monoclinic ordered Sr0.5Ca0.5I2 (space group P2/m, No. 10) / r²SCAN+rVV10 / atomic volume: 42.7 Å³ per atom
hexagonal Zr5BSb3 (space group P63/mcm, No. 193) / r²SCAN+rVV10 / atomic volume: 19.9 Å³ per atom
hexagonal KCaAs (space group P63/mmc, No. 194) / r²SCAN+rVV10 / atomic volume: 26.5 Å³ per atom
tetragonal Ti2Nb2Ga (space group I4/mmm, No. 139) / r2SCAN / atomic volume: 17.1 Å³ per atom